According to r2SCAN+rVV10, GaN(10-10) with one fluorine (F) on each top Ga and one H on each top N, in which 4.1 N per nm² are replaced by 3 F each (0.99 nm² surface cell) has a broken backbonds per supercell of 0.
According to r2SCAN+rVV10, hydroxylated monoclinic ZrO2(001), with 7.5 bridging OH per nm², after replacing 1.9 OH per nm² by Br (1.07 nm² surface cell) has a broken backbonds per supercell of 0.